DFT results

r²SCANh run on BiCsMgSe₃ (Cmcm, no. 63) finished: calculated band-gap energy = 1.70 eV
DFT-HSE06 run on scheelite samarium vanadate (remark: 4f levels left out) finished: calculated minimum direct band gap = 4.68 eV
PET-MAD, by classical dynamics at 300 K run on O₂Sc₅ (C2/m, no. 12), temperature: 1600 finished: linear expansion coefficient α at room temperature from uMLIP molecular dynamics = 15.1 10⁻⁶/K
r²SCAN+U run on Li₂MnNi₃O₆ (C2, no. 5) finished: elastic shear modulus = 95 GPa, modulus of elasticity in tension = 238 GPa
HSE06+D3 run on ordered NaIn₀.₅Al₀.₅S₂ (I-4, no. 82) finished: calculated band-gap energy = 3.89 eV
DFT-r2SCAN run on CuGa₃Pr₂ (P3m1, no. 156) finished: density = 6.93 g cm⁻³, energy above the lowest-energy combination of other phases = 25 meV atom⁻¹, electronic density of states at the Fermi level N(EF) = 0.56 per eV per atom
r²SCAN+rVV10 run on HoKTe₂ (R-3m, no. 166), (10-14) slab (remark: 4f levels left out) finished: valence band maximum below the vacuum level = 4.77 eV
r²SCAN+rVV10 run on perovskite calcium tin oxide finished: density = 5.59 g cm⁻³, energy above the lowest-energy combination of other phases = -30 meV atom⁻¹, E_coh per atom = 5.40 eV atom⁻¹ [observed: density 5.572 g/cm³ (perovskite type, X-ray cell volume)]
DFT-HSE06 run on BaBr₂F₂Pb (P4mm, no. 99) finished: calculated band-gap energy = 4.30 eV
DFT-r2SCAN run on GeTe₃Zr (Pnma, no. 62) finished: density = 5.41 g cm⁻³, energy above the lowest-energy combination of other phases = 44 meV atom⁻¹, E_coh per atom = 3.91 eV atom⁻¹
DFT-r2SCAN run on PbScZr (P4/nmm, no. 129) finished: net magnetization = 0.00 μB per atom
DFT-PBEsol run on B₄TaW₃ (Pmm2, no. 25) finished: ΔHf = -0.54 eV atom⁻¹
DFT-HSE06 run on Mg₄N₄Zr (P-1, no. 2) finished: calculated minimum direct band gap = 2.54 eV
the study of a defect (r²SCAN, against HSE06's band edges) run on barium pentatitanate (P2₁/c, no. 14), Agᵢ defect finished: mid-gap defect formation energy in the most favourable chemical-potential limit = 1.43 eV, interstitial formation energy at mid-gap (elemental reference) = 1.43 eV
r²SCAN+rVV10 run on B₂GaO₆Sc (R-3, no. 148) finished: bulk modulus B0 = 199 GPa
the study of doping limits (r²SCAN, against HSE06's band edges) run on Ba₆O₈Th (Fm-3m, no. 225) finished: n-type dopability limit below the conduction-band minimum (CBM) = -0.18 eV
r²SCAN+rVV10 run on AgGaHg₂Te₄ (I-42m, no. 121), (001) slab, alternative termination finished: surface energy γ = 0.65 J/m2
DFT-r2SCAN run on Rh2IrTe6 (C2/m) finished: ΔHf = -0.43 eV atom⁻¹
DFT-r2SCAN run on GaLi₃Rh₂ (Fddd, no. 70) finished: bulk modulus B0 = 81 GPa
r²SCAN+U+rVV10 run on MnVOF₅·4H₂O (P2₁, no. 4) finished: bulk modulus B0 = 22 GPa
r²SCAN+rVV10 run on ordered CuAlTe₁.₅S₀.₅ (C2, no. 5), (001) slab finished: surface energy γ = 0.57 J/m2
DFT-HSE06 run on CsNdTe₃Zn (Cmcm, no. 63) finished: density = 5.16 g cm⁻³, energy above the lowest-energy combination of other phases = -9 meV atom⁻¹ [observed: density 5.45 g/cm³ (orthorhombic, 153 K, calculated from X-ray cell)]
r²SCAN+rVV10 run on Fe4Ni (R-3m) finished: density = 8.13 g cm⁻³, energy above the lowest-energy combination of other phases = 23 meV atom⁻¹, E_coh per atom = 4.96 eV atom⁻¹, electronic density of states at the Fermi level N(EF) = 0.60 per eV per atom
r²SCAN+D4 run on As₃Se₄ (R-3m, no. 166) finished: density = 5.62 g cm⁻³, energy above the lowest-energy combination of other phases = 141 meV atom⁻¹, electronic density of states at the Fermi level N(EF) = 0.44 per eV per atom